Ba2AgO2Cl (R-3m) by r2SCAN => r2SCAN-calculated gap in the absence of spin-orbit effects 3.08 eV
Y3Pt4Sn4 (Immm) by r2SCAN => ε′(633 nm) 2.2, imaginary permittivity ε″ at 633 nm 14
Sc3CoAl3Sn2 (P-62m) by r2SCAN => Vzz at the Sn nucleus -10.6 ×10²¹ V/m², Sn quadrupolar asymmetry parameter ηQ 0.00
Mg3Rh2PdSn3 (P-62m) by r2SCAN => elastic constant C11 190 GPa, elastic constant C12 77.8 GPa, elastic constant C13 77.8 GPa, elastic constant C33 121 GPa, elastic constant C44 40.4 GPa
CaTi4(AsO4)6 (R-3) by r2SCAN => 3d-projected electron count per Ti site in the occupied bands 1.9, centre of gravity of the occupied Ti 3d states with respect to the top of the valence band -3.20 eV, 4s-projected electron count per As site in the occupied bands 0.5, centre of gravity of the occupied As 4s states with respect to the top of the valence band -8.26 eV, 4p-projected electron count per As site in the occupied bands 1.1, centre of gravity of the occupied As 4p states with respect to the top of the valence band -4.55 eV
Hf2Pt2AlBi (I-42d) by r2SCAN => Vzz at the Hf nucleus 11.5 ×10²¹ V/m², Hf quadrupolar asymmetry parameter ηQ 0.98, Hf quadrupolar coupling constant CQ (absolute value) 938 MHz, highest Hf NQR frequency 180 MHz, Vzz at the Al nucleus -0.22 ×10²¹ V/m², Al quadrupolar asymmetry parameter ηQ 0.00
Sr3Fe2HfO9 (P-3m1) by r²SCAN+U => logarithmic volume derivative of the magnetic moment 0.31, bulk modulus of elasticity 162 GPa
SrLa3Ir (Imma) by r2SCAN => volume per atom 38.3 Å³ per atom
C10H8O8Zn (C2/c) by r²SCAN+rVV10 => shear modulus 13.5 GPa, modulus of elasticity in tension 33.9 GPa, Poisson ratio 0.25, crystallographic density Dx 2.09 g cm⁻³, bulk modulus of elasticity 22.1 GPa, AU 2.0
Cs2UOBr5 (I4mm) by HSE06 => calculated electronic band gap 3.66 eV
Th3Bi2N2 (C2/m) by HSE06 => calculated band gap including spin-orbit coupling 0.00 eV
MnIr3 (I4/mmm) by r2SCAN => volume per atom 13.9 Å³ per atom
ordered Mg0.5Zn0.5 (Pmma) by r2SCAN => NN Mg–Zn separation 2.81 Å
Ti3Co2Zn3 (P-62m) by r2SCAN => ε′(633 nm) 3.4, imaginary permittivity ε″ at 633 nm 27
Cu5O2(PO4)2 (P-1) by r2SCAN => shear modulus 41.5 GPa, modulus of elasticity in tension 105 GPa, Poisson ratio 0.27, crystallographic density Dx 4.63 g cm⁻³, bulk modulus of elasticity 56.6 GPa, AU 3.3
ScTi2Ni9 (P4/mmm) by r2SCAN => formation energy per atom -0.43 eV/atom
antimony phosphate (Pnma) by r²SCAN+rVV10 shifted to the HSE06 gap => index of refraction for a-polarized light (589 nm) 1.89, refractive index at 589 nm for light polarized along b 1.99, refractive index for 589 nm light polarised parallel to the c-axis 1.87
TlNiRuCl6 (P312) by r²SCAN+U+rVV10 => formation energy per atom -0.90 eV/atom
LiThNS (P4/nmm) by r2SCAN => Th quadrupolar coupling constant CQ (absolute value) 2639 MHz, highest Th NQR frequency 792 MHz, Vzz at the N nucleus 0.69 ×10²¹ V/m², N quadrupolar asymmetry parameter ηQ 0.00, N quadrupolar coupling constant CQ (absolute value) 0.342 MHz, highest N NQR frequency 0.256 MHz
Zr2RuGe2 (C2/m) by r2SCAN => imaginary dielectric function ε2 (interband only) at 0.5 eV 40, imaginary dielectric function ε2 (interband only) at 0.75 eV 42, imaginary dielectric function ε2 (interband only) at 1 eV 29, imaginary dielectric function ε2 (interband only) at 1.25 eV 23, imaginary dielectric function ε2 (interband only) at 1.5 eV 20, imaginary dielectric function ε2 (interband only) at 2 eV 21
Sc4Mg3Sn (R-3m) by r2SCAN => shear modulus 30.5 GPa, modulus of elasticity in tension 78.0 GPa, Poisson ratio 0.28, crystallographic density Dx 3.41 g cm⁻³, bulk modulus of elasticity 58.8 GPa, AU 6.0
cesium bis(fluorosulfonyl)imide (P21/c) by r2SCAN => r2SCAN-calculated gap in the absence of spin-orbit effects 6.56 eV
Pu(BH4)3 (Fm-3c) by r2SCAN => magnetic moment 0.00 μB/atom
Dy2(CO3)3 (I213) by r2SCAN => volume per atom 13.4 Å³ per atom